r²SCAN+rVV10 gives dangling bond on a silicon atom with two nitrogen and one oxygen nearest neighbors, in the vicinity of the Si₄O₅N₂/Si(001) interface (1.9 Å into the amorphous Si4O5N2 from interface 1, total charge 0, reaction: Si-H + H2S → Si-SH + H2) (remark: one path at one site in one model; an end point may not be fully relaxed; not checked against measurements) an energy of the initial state relative to the neutral passivated site alone and H2S in the gas of -0.38 eV and an energy of the transition state relative to the neutral passivated site alone and H2S in the gas of 1.81 eV.